Calculated properties

DFT (r2SCAN) gives the molybdenum manganese cobalt boride MoMn2Co3B3 [Pmma] a D_calc of 7.85 g/cm^3, an E_hull (compound itself excluded from the hull) of 48 meV per atom, a cohesive energy of 5.31 eV/atom and a D(EF) of 0.36 per eV per atom.
r2SCAN+U gives the silver molybdenum oxide Ag2MoO5 [I4_1/a] a D_calc of 5.76 g/cm^3 and an E_hull (compound itself excluded from the hull) of 37 meV per atom.
r2SCAN+U gives the nickel cobalt oxide NiCoO3 [R3] a D_calc of 6.27 g/cm^3 and an E_hull (compound itself excluded from the hull) of 54 meV per atom.
DFT (r2SCAN) predicts that the molybdenum rhenium carbide MoRe3C2 [P-6m2] has a D_calc of 16.08 g/cm^3, an E_hull (compound itself excluded from the hull) of 4 meV per atom, a cohesive energy of 7.34 eV/atom and a D(EF) of 0.28 per eV per atom.
DFT (r2SCAN) predicts that the barium hafnium oxide Ba3HfO5 [Amm2] has a D_calc of 6.89 g/cm^3, an E_hull (compound itself excluded from the hull) of 12 meV per atom and a cohesive energy of 6.23 eV/atom.
DFT (r2SCAN) predicts that the bismuth technetium oxide Bi3TcO7 [P2_1] has a D_calc of 8.78 g/cm^3, a cohesive energy of 4.38 eV/atom and a D(EF) of 0.21 per eV per atom.
r2SCAN+U+rVV10 gives the bismuth cobalt oxide Bi2Co2O5 [Pnc2] a D_calc of 8.49 g/cm^3 and an E_hull (compound itself excluded from the hull) of 96 meV per atom.
DFT (r2SCAN) gives the tantalum molybdenum nitride Ta2MoN5 [C2/m] a D_calc of 8.74 g/cm^3, an E_hull (compound itself excluded from the hull) of 90 meV per atom, a cohesive energy of 6.61 eV/atom and a D(EF) of 0.22 per eV per atom.
DFT (r2SCAN) predicts that VCr3Ru4Pt3Be3 [P4mm] has a D_calc of 11.55 g/cm^3, an E_hull (compound itself excluded from the hull) of 47 meV per atom, a cohesive energy of 5.29 eV/atom and a D(EF) of 0.54 per eV per atom.
r2SCAN+rVV10 predicts that LaGa2P3 [Amm2] has a D_calc of 4.59 g/cm^3, an E_hull (compound itself excluded from the hull) of 166 meV per atom and a cohesive energy of 4.27 eV/atom.
Experimentally, BaB6 (Pm-3m) has a density of 4.36 g/cm³ (cubic, 289 K). DFT (r2SCAN) gives BaB6 (barium boride) [Pm-3m] a D_calc of 4.32 g/cm^3, a cohesive energy of 6.10 eV/atom and a D(EF) of 0.01 per eV per atom.
DFT (r2SCAN) predicts that the barium tantalum tungsten oxide Ba5Ta2W2O13 [Cmcm] has a D_calc of 8.52 g/cm^3, an E_hull (compound itself excluded from the hull) of 122 meV per atom and a cohesive energy of 6.48 eV/atom.